Simulation summary

With r2SCAN, we obtain for interstitial Cl (Cl<sub>i</sub>) diffusion in iridium(IV) oxide (IrO<sub>2</sub>) in P4<sub>2</sub>/mnm (Cl on the O site with that atom kicked out in the ground state, at the highest saddle point for 3D diffusion, where Cl has 3 Ir and 6 O neighbors and host O is off-lattice) a shortest chlorine-iridium distance of 2.19 angstrom, a shortest chlorine-oxygen distance of 2.58 angstrom and an off-centre distance of chlorine from the closest ideal oxygen site (vacated) of 0.42 angstrom.